Relaxed structures from a DFT study of Ca on Hf's site next to N on O's site in HfO2 (P21/c); on the O site with 3 Hf at a mean 2.08 Å

They can include metastable forms, forms that only their symmetry keeps from distorting, and reference structures, such as a clean host or a free molecule. Many lattices were held, and may come from another functional. Learned potentials proposed many of the starting structures, and made any amorphous part.

A supercell with the defect (1 Ca, 47 Hf, 1 N and 95 O atoms, net moment 1 μB), relaxed in HSE06:
144
Lattice="-4.2489 10.3633 -5.2169 4.2489 10.3633 5.2169 11.0918 -5.1816 -5.2374" pbc="T T T"
Ca 7.694 5.225 -8.982
N 8.741 7.243 -8.115
O 6.083 6.573 -7.861
O 6.614 9.128 -7.75
O 6.545 3.763 -7.682
O 8.482 0.903 -7.052
O 8.766 6.276 -7.146
O 8.478 11.265 -7.056
O 3.338 6.047 -7.035
Hf 5.084 4.989 -6.757
Hf 5.057 10.161 -6.761
Hf 7.29 7.642 -6.397
Hf 7.279 2.381 -6.314
Hf 2.195 7.562 -6.318
O 9.033 -1.701 -6.027
O 3.886 3.49 -5.984
O 8.99 3.553 -6.038
O -1.204 8.632 -6.026
O 3.907 8.644 -6.024
O 8.999 8.735 -5.988
O 10.852 1.255 -5.353
O 0.651 6.43 -5.352
O 5.734 1.262 -5.337
O 5.737 6.444 -5.315
O 10.884 6.404 -5.347
O 0.585 11.629 -5.292
O 5.718 11.62 -5.347
O 10.845 11.578 -5.341
O 6.21 3.931 -5.084
O 1.119 9.11 -5.117
O 6.229 9.102 -5.145
O 8.087 6.838 -4.533
O 8.037 12.053 -4.453
O 8.054 1.718 -4.44
O 2.945 6.891 -4.409
O 2.931 12.082 -4.427
Hf 9.749 2.825 -4.153
Hf -0.448 7.973 -4.151
Hf 4.672 7.965 -4.151
Hf 9.755 7.977 -4.163
Hf 9.729 13.159 -4.154
Hf 9.797 -2.392 -4.132
Hf 4.647 2.807 -4.131
Hf 4.654 13.169 -4.145
Hf -0.388 13.202 -4.015
Hf 6.87 0.216 -3.704
Hf 11.986 0.236 -3.713
Hf 1.769 5.401 -3.71
Hf 6.871 5.416 -3.714
Hf 11.99 5.398 -3.696
Hf 1.8 10.558 -3.7
Hf 6.874 10.568 -3.709
Hf 11.97 10.573 -3.72
Hf 6.875 15.767 -3.71
O 8.568 -0.885 -3.425
O 8.566 4.294 -3.401
O 8.567 9.444 -3.393
O -1.426 9.503 -3.386
O 3.519 9.498 -3.434
O 3.475 14.672 -3.419
O 8.562 14.666 -3.419
O 3.428 4.242 -3.331
O 5.29 1.331 -2.712
O 10.407 1.371 -2.746
O 0.212 6.507 -2.731
O 5.282 6.484 -2.705
O 10.425 6.515 -2.739
O 0.279 11.686 -2.697
O 5.32 11.686 -2.742
O 10.407 11.656 -2.746
O 5.299 16.884 -2.743
O 5.779 -1.331 -2.504
O 5.761 3.843 -2.469
O 0.639 3.864 -2.54
O 10.884 3.869 -2.521
O 0.815 8.997 -2.464
O 5.804 9.003 -2.518
O 10.902 9.024 -2.508
O 0.678 14.207 -2.479
O 5.783 14.201 -2.51
O 7.598 0.884 -1.825
O 2.491 5.983 -1.776
O 7.635 6.094 -1.848
O 12.751 6.079 -1.841
O 2.54 11.22 -1.801
O 7.627 11.246 -1.832
O 2.508 16.403 -1.807
O 2.452 0.869 -1.718
Hf 4.204 -0.207 -1.511
Hf 4.199 4.915 -1.482
Hf -0.928 4.994 -1.528
Hf 9.325 4.972 -1.539
Hf -0.733 10.054 -1.537
Hf 4.245 10.142 -1.541
Hf 9.333 10.138 -1.542
Hf 4.234 15.334 -1.544
Hf -0.905 15.358 -1.514
Hf 1.232 2.446 -1.228
Hf 6.429 2.373 -1.079
Hf 11.528 2.383 -1.108
Hf 1.375 7.521 -1.07
Hf 6.436 7.55 -1.089
Hf 11.568 7.561 -1.097
Hf 1.349 12.719 -1.066
Hf 6.454 12.739 -1.091
Hf 1.313 17.927 -1.08
O 8.132 3.479 -0.803
O 13.179 3.513 -0.812
O 3.091 8.613 -0.813
O 8.142 8.659 -0.787
O 3.053 13.823 -0.82
O 2.98 3.334 -0.646
O -0.14 1.339 -0.177
O 4.88 6.423 -0.107
O 9.996 6.45 -0.13
O 4.891 11.619 -0.138
O 0.128 19.341 -0.014
O 0.283 3.921 0.107
O 5.339 3.924 0.142
O 10.442 3.929 0.098
O 0.27 9.071 0.117
O 5.373 9.112 0.105
O 10.465 9.112 0.101
O 0.249 14.256 0.119
O 5.356 14.293 0.102
O 2.08 6.92 0.81
O 7.189 6.903 0.795
O 12.327 6.886 0.771
O 2.087 12.071 0.794
O 7.184 12.074 0.808
O 2.059 17.275 0.802
Hf 3.775 13.181 1.042
Hf 3.804 7.995 1.082
Hf 8.902 8.004 1.076
Hf 6.028 5.42 1.537
Hf 6.008 10.57 1.518
O 2.671 4.403 1.779
O 2.617 9.487 1.817
O 7.723 9.507 1.824
O 2.602 14.678 1.801
O 4.443 11.713 2.435
O 4.459 6.538 2.505
O 4.935 9.047 2.692
Hf 3.357 10.131 3.693
